First-principles data

Fe2Pt5Ge [Pbam] / hybrid DFT (HSE06) / density of states N(E) averaged over approximately EF ± 0.4 eV 0.212 states/eV per atom / maximum local spin moment 3.593 μB
Cu3In [I4/mmm], (100) surface, 3.8 Å film / hybrid DFT (HSE06) / density of states N(E) averaged over approximately EF ± 0.2 eV 0.353 states/eV per atom
InGa4As5 [I-4m2], S dopant on an As site (SAs) (site 2 of 3), 1 in 15 / DFT (r2SCAN) / a-axis lattice constant 4.074 Å / cell length c 28.89 Å / average distance from the impurity site to the 4 nearest atoms 2.486 Å / atomic volume change ΔΩ/Ω0 0.564 %
Sc5CNCl7 [P1], close pair / HISS / density of states N(E) averaged over approximately EF ± 0.4 eV 0.115 states/eV per atom
Ru3Pt2Ag(010) surface [Cm], 8.1 Å film / mBEEF / WF 4.68 eV
SrGa2B2O7 [Cmcm], N substituting for O (site 4 of 4), 7.14% N / DFT (r2SCAN) / net spin magnetic moment per cell 1 μB / maximum local spin moment 0.488 μB
Cs2YbCl4 [I4/mmm] / hybrid DFT (HSE06) / ΔEf -2.32 eV per atom
KRhTe2(10-10) surface [P-3m1], 10.6 Å film / r2SCAN+D3(BJ) / computed bandgap energy 0.18 eV
zirconium(IV) telluride [C2/m] / DFT (PBEsol) / a-axis lattice constant 11.04 Å / cell parameter along the b axis 3.861 Å / cell length c 8.386 Å / mass per unit volume 7.468 g cm⁻³ / mean NN distance 2.917 Å / interaxial angle β in the conventional cell 120.5 °; vs expt.: ZrTe2 (P-3m1): density = 6.38 g/cm³
Y3TaO7 [Cmcm], La dopant on an Y site (LaY) (8-fold site), 1 in 12 / r2SCAN+D3(BJ)-ATM (remark: doubtful: it includes the strain energy of another functional's geometry) / substitutional energy -0.09 eV
VCo5 [C2/m] / SevenNet-0 (machine-learned potential) / G_Hill 63.30 GPa / Hill Young's modulus EH 170.3 GPa / highest Gamma-point phonon wavenumber of the calculated cell 247.1 cm^-1 / isotropic Poisson ratio (VRH) 0.346 / polycrystalline P-wave velocity 5.515 km/s / polycrystalline shear wave velocity 2.679 km/s
Cs2InBiI6 [Fm-3m] / PET-OMat-S (machine-learned potential) / V/N 52.2 A^3/atom